DFT results

[DFT-LDA] Ga5AlAsSb5 (space group Pm), neutral F in an interstitial position, 24-atom host supercell, chemical potentials taken from the elemental phases (remark: doubtful: it includes the strain energy of another functional's geometry): formation enthalpy = -2.60 eV
[MACE-MPA-0 (machine-learned potential)] CaCo4As2 (space group P42/mnm) (remark: without LO-TO splitting): maximum zone-center phonon frequency (no LO-TO splitting) = 240 cm⁻¹
[PET-OMAD-S (machine-learned potential)] Sc6FeZn5 (space group C2/m), Lu-on-Sc substitution (next to 1 Fe, 6 Sc and 7 Zn), 1 in every 12 substituted: ΔE_sub = 0.24 eV
[rev-vdW-DF2] W2TiMoTe8 (space group Pmm2), neutral Ti-on-Te antisite (next to 1 Mo and 2 W), 24-atom cell, from the pure elements (remark: doubtful: it includes the strain energy of another functional's geometry): formation enthalpy = 2.01 eV
[HSE06 hybrid DFT] HfVW2O10 (space group Cm): magnetic moment = 0.07 Bohr magnetons per atom
[optB88-vdW] PdTi2Ge2(1 0 0) (space group P4/mbm), film 9.6 angstroms in thickness: E_vac − E_F = 3.62 eV
[PET-MAD-S 1.6 (machine-learned potential)] Sn2TiPtS4Te4 (space group Cm): polycrystalline shear modulus in the Voigt-Reuss-Hill approximation = 15.00 GPa, VRH-averaged elastic modulus E = 39.43 GPa, highest zone-center phonon frequency of the computed cell = 337.7 cm⁻¹, ΔH_mix relative to SnPtS2Te2 (Imm2) and SnTiS2Te2 (Imm2) = 4.965 meV per atom, Poisson's ratio from the Hill-averaged bulk and shear moduli = 0.314, speed of sound (longitudinal, polycrystalline) = 3.077 km/s
[PBEsol+D3(BJ)] ordered In0.5Al0.5Bi (space group I-42d), Zn-on-In substitution, 1 in every 8 substituted (remark: doubtful: it includes the strain energy of another functional's geometry): ΔE_sub = 0.69 eV
[r2SCAN meta-GGA] Ba8AuIn2 (space group C2/m): unit cell dimension a = 21.28 Å, unit-cell parameter b = 5.973 Å, c-axis lattice parameter = 8.152 Å, theoretical density = 5.124 g/cm^3, nearest-neighbor distance averaged over all atoms = 3.509 Å, conventional unit cell angle β = 107.4 deg
[HSE06 hybrid DFT] Sc8Hf2Zr(1 0 0) (space group P-1), film 15.8 angstroms in thickness: calculated energy gap = 0.00 eV
[r2SCAN meta-GGA] VZnCd2Ga3 (space group C2/m): theoretical density = 7.384 g/cm^3, nearest-neighbor distance averaged over all atoms = 2.691 Å, unit cell dimension a = 9.232 Å, unit-cell parameter b = 5.534 Å, c-axis lattice parameter = 5.733 Å, conventional unit cell angle β = 122.3 deg
[r2SCAN+D3(BJ)] YAgS2 (space group P3m1), Zn-on-Ag substitution, 1 in every 9 substituted: ΔE_sub = 0.68 eV
[DFT (PBEsol)] TiRh5Ga4(1 1 0) (space group P4/mmm), film 8.3 angstroms in thickness: calculated energy gap = 0.00 eV
[PET-OMat-S (machine-learned potential)] Au6In5Bi (space group R32): highest zone-center phonon frequency of the computed cell = 141.1 cm⁻¹, ΔH_mix relative to AuBi (P63/mmc) and AuIn (P63/mmc) = -4.345 meV per atom
[HSE06 hybrid DFT] Ru5PdGa5Pb (space group P1), far configuration: average DOS within approximately ±0.4 eV of the Fermi level = 0.275 states/eV per atom
[r2SCAN+SOC] SrLaGa2 (space group P-1), neutral interstitial Sr, 32-atom host supercell, chemical potentials taken from the elemental phases (remark: doubtful: it includes the strain energy of another functional's geometry): formation enthalpy = 2.00 eV
[r2SCAN meta-GGA] MnPd9Ni2 (space group P4/mmm): average DOS within approximately ±0.4 eV of the Fermi level = 1.018 states/eV per atom, spin polarisation near the Fermi level = -50.06 %, maximum atom-resolved spin moment = 4.232 μ_B
[PET-OMat-S (machine-learned potential)] La2Pt4Zn3Al (space group P-4m2), neutral La-on-Pt antisite (site 2 of 3), 30-atom cell, from the pure elements: formation enthalpy = 1.93 eV
[r2SCAN+D3(BJ)-ATM] Y3Sc3In2N8 (space group R-3m): calculated largest eigenvalue gap in the neighborhood of the Fermi level = 0.928 eV, calculated energy gap between occupied and unoccupied states = 0.928 eV
[HSE06 hybrid DFT] InNbO3, neutral Nb vacancy in a sheet, 30 atoms per supercell: calculated largest eigenvalue gap in the neighborhood of the Fermi level = 1.929 eV, calculated energy gap between occupied and unoccupied states = 1.929 eV, net spin magnetization integrated over the cell = 1 μ_B
[HSE06 hybrid DFT] VMoF6 (space group R-3), (10-10) surface, 4.5 Å film: E_vac − E_CBM = 5.40 eV
[PET-OMat-S (machine-learned potential)] Mg2BeRh5B2 (space group P4/mbm), Ga substituting for B, 1 in 8: ΔE_sub = 1.54 eV
[r2SCAN meta-GGA] YScInAl (space group P4mm): unit cell dimension a = 3.558 Å, c-axis lattice parameter = 7.202 Å
[MACE-MPA-0 (machine-learned potential)] ScPd2AgGa2 (space group P-3m1): polycrystalline shear modulus in the Voigt-Reuss-Hill approximation = 30.15 GPa, VRH-averaged elastic modulus E = 82.24 GPa, stiffness matrix element C11 = 181.3 GPa, stiffness matrix element C12 = 90.00 GPa, stiffness matrix element C13 = 70.38 GPa, stiffness matrix element C33 = 115.4 GPa
[HISS] ordered Sr0.5Ca2.5Mg2 (space group P4/mmm), Hf-on-Ca substitution (site 2 of 3), 1 in every 20 substituted: average DOS within approximately ±0.4 eV of the Fermi level = 0.728 states/eV per atom
[HSE06 hybrid DFT] ordered Sn0.4Ge0.2Si0.4(1 1 0) (space group C2/m), film thickness: 8.2 Å, termination: H: IP = 5.12 eV
[PBEsol+D3(BJ)] Mg3Ga(1 1 1) (space group Pm-3m), film 12.5 angstroms in thickness: calculated energy gap = 0.00 eV
[r2SCAN meta-GGA] Pt6ZnSb (space group Fm-3m), neutral Pt vacancy, 32 atoms per supercell: average outward relaxation of the first-neighbor shell around the defect = -0.068 Å, maximum displacement of a host atom from its unrelaxed position = 0.179 Å
[DFT-LDA] MoPt2Si3 (space group Pmc21): average DOS within approximately ±0.4 eV of the Fermi level = 0.229 states/eV per atom
[DFT-LDA] NbGeTe4 (space group Cmc21), 2D form, number of layers: 1: E_vac − E_F = 4.65 eV
[DFT (PBEsol)] Pt2CuAl (space group I4/mmm), neutral Cu vacancy, 32-atom host supercell, chemical potentials taken from the elemental phases: formation enthalpy = 0.84 eV
[HSE06 hybrid DFT] ZrTiGe(0 0 1) (space group I4/mmm), film 7.4 angstroms in thickness (remark: doubtful: it includes the strain energy of another functional's geometry): surface energy γ = 1.74 J/m^2